Computed values

[r2SCAN] C49 ZrSi2, +3% uniaxial strain along [100]: distance from Si to its farthest first-shell neighbor = 3.006 angstrom, avg. transverse strain εT = -0.778 %
[r2SCAN] Si3Se4 (Pbam), -0.8% uniaxial strain along [010]: distance from Si to its farthest first-shell neighbor = 2.955 angstrom, avg. transverse strain εT = -0.690 %
[r2SCAN] TiGaSi (titanium gallium silicide) (#63): distance from Si to its farthest first-shell neighbor = 3.167 angstrom
[r2SCAN+D3(BJ)] SiTe (#36), -2% biaxial strain in the (010) plane: distance from Si to its farthest first-shell neighbor = 2.518 angstrom, ε⊥ (normal to the (010) plane) = 1.789 %
[r2SCAN] orthorhombic BaSi2, +1.6% biaxial strain in the (010) plane: distance from Si to its farthest first-shell neighbor = 2.415 angstrom, ε⊥ (normal to the (010) plane) = -1.077 %
[r2SCAN] Mn2B2Si (#65), -1.6% biaxial strain in the (001) plane: distance from Si to its farthest first-shell neighbor = 2.151 angstrom, ε⊥ (normal to the (001) plane) = 1.010 %
[HSE06] ordered Cd0.5Zn0.5SiSb0.5P1.5 (#1): distance from Si to its farthest first-shell neighbor = 2.536 angstrom
[r2SCAN] Ge2SiN4 (#74), -1.5% biaxial strain in the (001) plane: distance from Si to its farthest first-shell neighbor = 1.902 angstrom, ε⊥ (normal to the (001) plane) = 1.219 %
[r2SCAN] Si7C (#25), +2.4% uniaxial strain along [010]: distance from Si to its farthest first-shell neighbor = 2.437 angstrom, avg. transverse strain εT = -0.627 %
[HSE06] open-framework Si (Si24), -1.6% uniaxial strain along [010]: distance from Si to its farthest first-shell neighbor = 2.378 angstrom, avg. transverse strain εT = 0.351 %
[r2SCAN] ordered Si0.5Sn0.5 (#51), at 2 GPa: distance from Si to its farthest first-shell neighbor = 2.575 angstrom, (V − V0)/V0 = -2.921 %
[r2SCAN] GeSi3C6 (Cm), at 5 GPa: distance from Si to its farthest first-shell neighbor = 1.929 angstrom, (V − V0)/V0 = -2.225 %
[r2SCAN] TiMo2TaSi4 (Pmm2), -3% uniaxial strain along [010]: distance from Si to its farthest first-shell neighbor = 3.160 angstrom, avg. transverse strain εT = 1.437 %
[PBEsol] Si3C (#31), -0.5% biaxial strain in the (100) plane: distance from Si to its farthest first-shell neighbor = 1.958 angstrom, ε⊥ (normal to the (100) plane) = 0.476 %
[r2SCAN] ordered Sn0.5Ge0.25Si0.25 (#25), at 2 GPa: distance from Si to its farthest first-shell neighbor = 2.580 angstrom, (V − V0)/V0 = -3.169 %